Calculated properties

VPt2Al4 (space group R-3m) by HSE06 (remark: not the ground state) → density of states N(E) averaged over approximately EF ± 0.4 eV 0.302 states/eV per atom, highest spin moment of any atom 2.483 Bohr magnetons